Computed values

With MACE-MPA-0 (machine-learned potential), we obtain for a two-dimensional (2D) nanosheet of AlCuPBr (under an in-plane biaxial strain of -1%) an energy relative to the unstrained structure of 0.562 meV atom⁻¹ and an average in-plane stress (tensile positive) of -0.289 N/m.